Relaxed structures from a DFT study of Mg on Si's site next to Si on C's site in SiC (P63mc); 4H polytype, on the quasi-cubic site of C and the quasi-cubic site of Si

They can include metastable forms, forms that only their symmetry keeps from distorting, and reference structures, such as a clean host or a free molecule. Many lattices were held, and may come from another functional. Learned potentials proposed many of the starting structures, and made any amorphous part.

A supercell with the defect (79 C, 1 Mg and 80 Si atoms, charge +3, net moment 1 μB), relaxed in HSE06:
160
Lattice="-6.1558 10.6622 0 7.6948 -2.6655 -10.0772 -12.3116 -5.3311 0" pbc="T T T"
Si -3.094 -5.328 -10.076
Si -7.691 -2.67 -10.072
Si -4.62 -2.663 -10.073
Si -1.545 -2.661 -10.073
Si -3.079 0.003 -10.071
Si 6.151 -0.001 -10.072
Mg -3.082 4.598 -8.886
C -6.171 -5.339 -8.18
C -3.118 -5.317 -8.184
C -7.691 -2.668 -8.181
C -4.624 -2.656 -8.18
C 1.54 -2.714 -8.201
C 4.619 -2.711 -8.197
C -1.553 -2.65 -8.181
C -9.195 0.006 -8.192
C -6.142 0.011 -8.187
C -3.08 0.029 -8.179
C -0.002 -0.003 -8.192
C 3.075 -0.019 -8.193
C -10.764 2.673 -8.188
C -7.701 2.676 -8.194
C -4.61 2.719 -8.205
C -1.552 2.72 -8.2
C 1.549 2.666 -8.19
C -6.263 5.355 -8.2
C 0.107 5.352 -8.194
Si -4.636 -6.218 -7.559
Si -6.159 -3.555 -7.555
Si -3.095 -3.544 -7.554
Si -0.031 -3.544 -7.555
Si -7.678 -0.888 -7.56
Si -4.615 -0.882 -7.555
Si -1.545 -0.876 -7.558
Si 1.545 -0.899 -7.556
Si 4.605 -0.904 -7.561
Si -9.23 1.776 -7.557
Si -6.175 1.782 -7.564
Si 0.024 1.773 -7.554
Si 3.082 1.764 -7.563
Si -7.769 4.445 -7.559
Si 1.614 4.439 -7.552
Si -3.083 1.795 -7.537
Si -3.072 7.108 -7.518
Si 0.031 7.116 -7.548
Si -4.913 4.419 -7.39
Si -1.243 4.423 -7.385
C -7.706 -6.236 -5.671
C -9.244 -3.566 -5.673
C -10.762 -0.889 -5.658
C -7.694 -0.888 -5.667
C -1.541 -0.882 -5.667
C 1.535 -0.903 -5.669
C -12.305 1.772 -5.656
C -9.232 1.778 -5.662
C -6.156 1.788 -5.674
C -3.08 1.799 -5.657
C -0.003 1.776 -5.667
C -10.78 4.44 -5.663
C -7.704 4.446 -5.665
C -6.158 7.101 -5.666
C -3.077 7.086 -5.657
C -6.157 -3.554 -5.641
C -3.087 -3.547 -5.64
C -4.617 -0.884 -5.644
C -4.652 4.439 -5.583
C -1.503 4.44 -5.581
Si -6.17 -5.346 -5.063
Si -7.716 -2.668 -5.067
Si -4.622 -2.658 -5.051
Si -1.529 -2.66 -5.063
Si -6.165 0.014 -5.063
Si -3.07 0.016 -5.058
Si -9.24 5.325 -5.057
Si -12.271 0.015 -4.989
Si -9.227 0.005 -5.036
Si 0.004 -0.003 -5.043
Si 3.072 -0.01 -5.046
Si -1.527 2.649 -5.005
Si -13.842 2.656 -5.035
Si -10.767 2.666 -5.037
Si -7.7 2.669 -5.04
Si -4.627 2.652 -5.007
Si 1.541 2.664 -5.039
Si -6.19 5.345 -4.997
Si -3.076 5.325 -5.017
Si -4.622 7.99 -5.037
C -9.241 -5.337 -3.158
C -10.785 -2.667 -3.151
C -7.739 -2.675 -3.181
C -6.167 0.031 -3.175
C -3.067 0.033 -3.173
C 0.003 -0.001 -3.153
C -13.853 2.655 -3.15
C -7.693 2.67 -3.15
C -12.338 5.311 -3.171
C -9.218 5.318 -3.165
C -7.656 7.989 -3.178
C -4.606 7.988 -3.153
C -12.301 0.005 -3.12
C -9.236 0.004 -3.145
C -10.771 2.666 -3.146
C -4.619 2.66 -3.133
C -1.537 2.666 -3.132
C -6.161 5.333 -3.128
C -3.077 5.322 -3.14
C -4.62 -2.654 -3.03
Si -6.298 -1.705 -2.603
Si -2.939 -1.702 -2.601
Si -10.78 6.098 -2.605
Si -10.774 -4.441 -2.521
Si -7.717 -4.447 -2.538
Si -12.312 -1.774 -2.506
Si -9.266 -1.769 -2.522
Si -13.85 0.884 -2.508
Si -10.768 0.894 -2.502
Si -7.709 0.904 -2.518
Si -4.616 0.893 -2.518
Si -1.519 0.902 -2.51
Si -12.319 3.531 -2.526
Si -9.229 3.538 -2.524
Si -15.385 3.55 -2.522
Si -6.157 3.552 -2.51
Si -3.076 3.551 -2.505
Si -7.685 6.221 -2.522
Si -4.61 6.218 -2.51
Si -6.122 8.89 -2.524
Si -4.617 -2.606 -1.062
C -6.193 -1.77 -0.68
C -10.774 6.212 -0.682
C -9.196 8.892 -0.68
C -10.778 -4.437 -0.625
C -12.318 -1.773 -0.615
C -9.245 -1.772 -0.625
C -13.85 0.89 -0.616
C -10.771 0.898 -0.609
C -7.692 0.885 -0.619
C -4.615 0.876 -0.626
C -1.541 0.883 -0.617
C -15.384 3.557 -0.627
C -12.311 3.555 -0.626
C -9.231 3.554 -0.622
C -6.154 3.551 -0.619
C -3.079 3.551 -0.615
C -13.866 6.224 -0.641
C -7.682 6.223 -0.629
C -4.609 6.219 -0.619
C -6.145 8.886 -0.628
Si -12.31 -5.33 0.001
Si -7.73 -2.675 -0.015
Si -6.152 0.002 -0.011
Si -3.081 0.001 -0.007
Si -16.916 2.663 -0.002
Si -13.856 2.661 -0.001
Si -7.686 2.66 -0.002
Si -4.615 2.661 -0.003
Si -15.409 5.328 -0.007
Si -12.364 5.315 -0.041
Si -9.187 5.314 -0.038
Si -6.137 5.325 -0.002
Si -7.662 7.987 -0.01
